compound & case & functional & remark & result \\
\hline
Cu substituting for Co at the coincidence interface of Si-terminated CoSi2(111) with bcc Ta(110) & most strongly compressed Co site, area per solute 1.22 nm², surface cells matched 5:8, θ = 24.7°, ε(Ta) = 0.5% and -1.5% & r2SCAN & not checked against measurements; an idealized interface, with no sites tried inside the Ta & ΔE$_{seg}$ from a substitutional site in bulk CoSi$_2$ (negative = attractive) 0.48 eV \\
Mn on the Co sublattice at the Σ3 (112)[1$\bar{1}$0] symmetric tilt GB of CaF2-type CoSi$_2$ & solute concentration at the boundary of 1 atom/1.04 nm² & PBEsol & not checked against measurements & min E$_{seg}$ vs. substitutional solute in bulk CoSi$_2$ (E$_{seg}$ < 0: segregation favored) -0.67 eV \\